Formula	Space group	Functional	Remark	Result
LiZrCu4	F-43m	LAK	-	calculated band gap 0.00 eV
SnGe5	P3m1	GFN1-xTB (tight binding)	without LO-TO splitting	top optical phonon 249 cm-1